Simulation summary

When the reaction GeH3* + H* → GeH2* + H2(g) (elimination from an adsorbed fragment; the group's H leaves with the other site's H) at neighbouring atoms of two dimers in one row (Si-GeH3 and Si-H) on otherwise H-covered Si(001)-2×1 (2.36 nm² cell) is calculated with ωB97M-V//r2SCAN+rVV10 with a CCSD(T) cluster correction (remark: not checked against measurements), the reaction energy to the separated products is 1.24 eV, the reaction energy ΔE before by-product desorption, products adsorbed is 1.16 eV and the energy of desorption of the gaseous product is 0.08 eV. When the reaction Hf(NMe2)4 → HfC8H24N4(H)* (in which the surface's O-H bond parts, with what it took from the surface in brackets; Hf(NMe2)4 = tetrakis(dimethylamido)hafnium) at a full inhibitor layer of butylamine (bound by BuNH2 + OH* → C4H10N* + H2O; 4.2 per nm²), less one molecule per cell, on amorphous HfO2 surface with an OH density of 6.7 nm⁻² (slab cell with a surface area of 1.19 nm²) is calculated with optB88-vdW//r2SCAN+rVV10 (remark: not checked against measurements; one patch of a glass that a learned potential made), the ΔE_r for forming the adsorbed products from the non-interacting reactants is -1.11 eV. We ran r2SCAN+rVV10//rev-vdW-DF2 on the reaction C2H5* → CH3CH* + H* on Ru(10-11) (remark: not checked against measurements) and found that its surface reaction energy ΔE, each adsorbate in its own cell is -0.56 eV. When CH3CH2CH2CH* → CH3CH2CH2C* + H* on the Si-terminated C54-TiSi2(111) surface is calculated with optB88-vdW//rev-vdW-DF2 (remark: not checked against measurements), the surface reaction energy ΔE, each adsorbate in its own cell is 0.12 eV.